DFT results

According to r²SCAN, TaNbNi in Fddd has a quadrupole coupling size (Nb) of 38.6 MHz, a highest NQR line (Nb) of 6.13 MHz, a field gradient Vzz (Ni) of 3.57 ×10²¹ V/m², a field gradient's asymmetry (Ni) of 0.53, a quadrupole coupling size (Ni) of 14.0 MHz and a highest NQR line (Ni) of 7.31 MHz.